| crystal | system | functional | remark | ¹⁷O quadrupole coupling constant (C_Q) [MHz] |
|---|---|---|---|---|
| amorphous mixed oxide of indium, gallium and zinc in the atomic proportions 10:1:1 | O atom (bonded to 4 In at 2.10 to 2.41 Å), quenched, defect-free, sample ID 1 | HSE06 on r²SCAN geometries | such values missed their lab check; a learned potential made the glass | 2.80 |
| amorphous In-Zn oxide (In:Zn = 1:5) | O atom (bonded to 1 In and 3 Zn; 3.91 Å from the defect) at interstitial H (charge +1; as a hydroxyl; nearest metals Zn at 2.4 Å, Zn at 2.4 Å, Zn at 2.4 Å, Zn at 2.5 Å and Zn at 2.5 Å) | LAK on r²SCAN geometries | such values missed their lab check; a learned potential made the glass | 2.22 |